Calculated properties

Calculations on Sn<sub>3</sub>GeS<sub>4</sub>Se<sub>4</sub> (P222, no. 16) with r2SCAN+D3(BJ) yield a reciprocal of the direction-averaged inverse hole effective mass of 2.831 m_0 and an excess enthalpy over a mechanical mixture of Pccm SnSSe and Pccm GeSSe of 7.293 meV per atom.